DFT results

Within LDA, VCuP2S6 (C2) is found to have a volume of 17.7 Å³/atom.
GeTeS4 (Cmmm) was studied in PBEsol, where its average DOS within approximately ±0.2 eV of the Fermi level equals 0.298 states/eV per atom.
Within PW91, CaB2PtO6 (R-3) is found to have a conduction-band effective mass of 2.84 mₑ.
lanthanum gadolinium oxide (P3m1) (-2% (0001) biaxial strain) was studied in MACE-MPA-0 (machine-learned potential), where its volume equals 15.2 Å³/atom.
A 2D sheet of platinum(IV) selenide was studied in HSE06, where its theoretical band gap equals 2.00 eV.
the Fe-Co-Au compound Fe2Co3Au3 (P-4m2) (at the lattice parameters of Fe2Co3Cu3) was studied in PBEsol, where its total magnetic moment per atom equals 1.23 μB/atom.
Within PET-OMat-S (machine-learned potential), FeB-type titanium monosilicide (Pnma) (-1% uniaxial deformation along [100]) is found to have a volume of 14.9 Å³/atom.
Within PBE+D3(BJ), chromium difluoride (P21/c) (+2.4% (100) biaxial strain) is found to have a total magnetic moment per atom of 1.33 μB/atom.
CdMn2ZnTe4 (cadmium manganese zinc telluride) (Cm) was studied in PBE+U, where its total magnetic moment per atom equals 1.25 μB/atom.
Al2Ga4PAs5 (Cm) (+3% (100) biaxial strain) was studied in GFN1-xTB (tight binding), where its volume equals 24.0 Å³/atom.
A 2D sheet of Sn4S5Se3 (biaxially strained in plane by +2.4%) was studied in HSE06@PBE (remark: doubtful), where its E_vac − E_VBM equals 6.80 eV.
Within PBE, NbTi3O8 (C2/m) (+1.5% biaxial strain in the (001) plane, other dimensions held) is found to have a total magnetic moment per atom of 0.06 μB/atom.